Computed values

Calculations on NiCu in Pmmn with DFT (r2SCAN) yield a magnetic moment of 0.27 μB/atom.
With SCAN, we obtain for 2H-VTe2 in P63/mmc a density of electronic states g(E) within roughly 0.2 eV on either side of the Fermi level of 0.149 states/eV per atom, a spin polarisation in the vicinity of the Fermi level of 79.65 % and a maximum local spin moment of 1.333 μB.
With DFT (PBEsol), we obtain for ordered AgSe0.75S0.25 in Pm a volume of 20.3 Å3/atom.
Calculations on ScZnRhO4 in Imma (-0.75% biaxial strain in the (100) plane) with LDA+U yield a theoretical energy band gap of 0.62 eV.
With HISS, we obtain for Ga2Te3 in I4_1md (-0.75% biaxial strain in the (001) plane) a theoretical minimum vertical band gap of 2.024 eV.
Calculations on Mn2InGe in P4/mmm with hybrid DFT (HSE06) (remark: doubtful: it relaxed to a cell whose proportions differ from the given one's by over 8%) yield a volume of 18.8 Å3/atom.
With DFT (PBEsol), we obtain for Ag2HgGeTe4 in I-42m (remark: without LO-TO splitting) an ω_max(Γ) of 215 cm^-1.
With DFT (PBEsol), we obtain for Sc2GaN3 in Pmmm (remark: without LO-TO splitting) an ω_max(Γ) of 674 cm^-1.
Calculations on AuGeAs in P3m1 with DFT (PBEsol) (remark: without LO-TO splitting) yield an ω_max(Γ) of 153 cm^-1.
Calculations on K2TlInCl8 in I-4 with DD-r2SCANH yield a theoretical minimum vertical band gap of 5.896 eV.
Calculations on Y2CS in R3m (-1.5% biaxial strain in the (11-20) plane) with WC yield a theoretical energy band gap of 0.22 eV.
Calculations on In2Ga3AlP6 in P3m1 with GFN1-xTB (tight binding) yield a volume of 23.2 Å3/atom.